Calculated properties

Sc6PtSn2 (space group P-62m, hexagonal) was studied in r2SCAN meta-GGA, where its wavelength of the reflectance dip equals 440 nm and its reflectance R(λ_dip) equals 39 %.
NbMnB (space group P-62m) was studied in r2SCAN meta-GGA, where its wavelength of the reflectance dip equals 520 nm and its reflectance R(λ_dip) equals 53 %.
AuAlBi (space group P4/nmm, tetragonal) was studied in r2SCAN meta-GGA, where its wavelength of the reflectance dip equals 520 nm and its reflectance R(λ_dip) equals 65 %.
Ti4MoGa3 (space group I4/mmm) was studied in r2SCAN meta-GGA, where its wavelength of the reflectance dip equals 510 nm and its reflectance R(λ_dip) equals 52 %.
Within r²SCAN+rVV10, La8As4Se3S (space group R-3m, rhombohedral) is found to have a wavelength of the reflectance dip of 390 nm and a reflectance R(λ_dip) of 24 %.
Within r2SCAN meta-GGA, Li13In3 (space group Fd-3m) is found to have a wavelength of the reflectance dip of 420 nm and a reflectance R(λ_dip) of 35 %.
Ca3TlN (space group Pm-3m) was studied in r2SCAN meta-GGA, where its wavelength of the reflectance dip equals 440 nm and its reflectance R(λ_dip) equals 16 %.
Within r2SCAN meta-GGA, Ti2CrCo (space group P4/mmm, tetragonal) is found to have a wavelength of the reflectance dip of 460 nm and a reflectance R(λ_dip) of 52 %.
Within r²SCAN+rVV10, ZrCl (space group P-3m1) is found to have a wavelength of the reflectance dip of 700 nm and a reflectance R(λ_dip) of 37 %.
Within r2SCAN meta-GGA, BaAgIn3 (space group Cmcm, orthorhombic) is found to have a wavelength of the reflectance dip of 550 nm and a reflectance R(λ_dip) of 52 %.
Within r2SCAN meta-GGA, Mg12In3Al (space group P4/mmm) is found to have a wavelength of the reflectance dip of 550 nm and a reflectance R(λ_dip) of 81 %.
Within r2SCAN meta-GGA, RuIrGaAl (space group Pmmm, orthorhombic) is found to have a wavelength of the reflectance dip of 650 nm and a reflectance R(λ_dip) of 30 %.
ScRu2Sn2 (space group Pmmn) was studied in r2SCAN meta-GGA, where its wavelength of the reflectance dip equals 410 nm and its reflectance R(λ_dip) equals 41 %.
Ca2P (space group I4/mmm, tetragonal) was studied in r²SCAN+rVV10, where its wavelength of the reflectance dip equals 580 nm and its reflectance R(λ_dip) equals 22 %.
Within r2SCAN meta-GGA, SrCaPd2Sn4 (space group Amm2, orthorhombic) is found to have a wavelength of the reflectance dip of 670 nm and a reflectance R(λ_dip) of 47 %.
Dy5S7 (space group C2/m, monoclinic) was studied in r2SCAN meta-GGA, where its wavelength of the reflectance dip equals 610 nm and its reflectance R(λ_dip) equals 14 %.
Within r2SCAN meta-GGA, Li2ZrSnSe4 (space group P2/m, monoclinic) is found to have a wavelength of the reflectance dip of 510 nm and a reflectance R(λ_dip) of 24 %.
Ag5Br6 (space group C2/m, monoclinic) was studied in r²SCAN+rVV10, where its wavelength of the reflectance dip equals 710 nm and its reflectance R(λ_dip) equals 5 %.
Within r2SCAN meta-GGA, Sr2Pd4P3 (space group I-4m2, tetragonal) is found to have a wavelength of the reflectance dip of 460 nm and a reflectance R(λ_dip) of 35 %.
TaZn3Ga3 (space group R-3m, rhombohedral) was studied in r2SCAN meta-GGA, where its wavelength of the reflectance dip equals 660 nm and its reflectance R(λ_dip) equals 39 %.
Within r2SCAN meta-GGA, ZrAg3In (space group Cmcm, orthorhombic) is found to have a wavelength of the reflectance dip of 390 nm and a reflectance R(λ_dip) of 43 %.
Pd5ZnSi (space group P4/mmm) was studied in r2SCAN meta-GGA, where its wavelength of the reflectance dip equals 520 nm and its reflectance R(λ_dip) equals 55 %.
Within r2SCAN meta-GGA, Ba3ZrRu2O9 (space group P63/mmc) is found to have a wavelength of the reflectance dip of 500 nm and a reflectance R(λ_dip) of 14 %.
CuZrSnS4 (space group Imma, orthorhombic) was studied in r2SCAN meta-GGA, where its wavelength of the reflectance dip equals 490 nm and its reflectance R(λ_dip) equals 27 %.
Within r2SCAN meta-GGA, beta-TiFeH (space group Pmma, orthorhombic) is found to have a wavelength of the reflectance dip of 620 nm and a reflectance R(λ_dip) of 45 %.
LaAgAs (space group P63/mmc, hexagonal) was studied in r2SCAN meta-GGA, where its wavelength of the reflectance dip equals 670 nm and its reflectance R(λ_dip) equals 37 %.
NbFe4Al3 (space group P4/mmm, tetragonal) was studied in r2SCAN meta-GGA, where its wavelength of the reflectance dip equals 670 nm and its reflectance R(λ_dip) equals 46 %.
Within r2SCAN meta-GGA, CuGa2 (space group I4/mcm) is found to have a wavelength of the reflectance dip of 610 nm and a reflectance R(λ_dip) of 72 %.
Within r²SCAN+rVV10, La2MgSb2 (space group P4/mbm, tetragonal) is found to have a wavelength of the reflectance dip of 480 nm and a reflectance R(λ_dip) of 39 %.
Within r2SCAN meta-GGA, SrAgAu2Al2 (space group P-3m1, trigonal) is found to have a wavelength of the reflectance dip of 410 nm and a reflectance R(λ_dip) of 48 %.
Within r2SCAN meta-GGA, BaRu2Si2 (space group Fddd, orthorhombic) is found to have a wavelength of the reflectance dip of 630 nm and a reflectance R(λ_dip) of 41 %.
Within r2SCAN meta-GGA, LaPd2As2 (space group P4/nmm) is found to have a wavelength of the reflectance dip of 630 nm and a reflectance R(λ_dip) of 41 %.